Calculated properties

1. tetragonal lanthanum orthovanadate in I41/amd: LDA ΔH_f -3.3 eV per atom
2. rock-salt SiC in Fm-3m: r²SCAN (remark: doubtful) ΔH_f 0.5 eV per atom; vs observed: SiC (3C, F-43m): formation enthalpy -62.7 kJ/mol (298 K)
3. ZrWTi2C4 in I-4m2: r²SCAN ΔH_f -0.8 eV per atom
4. full-Heusler NbFe2Al in Fm-3m: PBEsol ΔH_f -0.4 eV per atom
5. rhombohedral Ag2Au in R-3m: PBEsol ΔH_f 0.0 eV per atom
6. ScAu2Al in Fm-3m: MS2 (remark: doubtful: it includes the strain energy of another functional's geometry) ΔH_f -0.8 eV per atom
7. vacancy-ordered double perovskite cesium hexabromostannate(IV) in Fm-3m: LDA (remark: doubtful: it includes the strain energy of another functional's geometry) ΔH_f -1.6 eV per atom
8. RhCuAg2 in P4/mmm: LDA (remark: doubtful: it includes the strain energy of another functional's geometry) ΔH_f 0.2 eV per atom